| Compound | Case | Theory | Remark | Ge 2p chemical shift relative to the same atom in the absence of the defect [eV] |
|---|---|---|---|---|
| HfO2 layer on the (001) surface of germanium | Ge atom (bonded to 1 Cl at 2.22 Å and 3 Ge at 2.43 to 2.55 Å; bonded to the added Cl; 0.8 Å into the Ge from the interface) at a Ge dangling bond (backed by three Ge) with added Cl (charge 0; 0.2 Å into the amorphous HfO2 from the interface) in a stack | HSE06 ΔSCF | atoms' shifts narrowly missed their lab check; one small model of the interface; includes a wider rearrangement of the stack | 0.59 |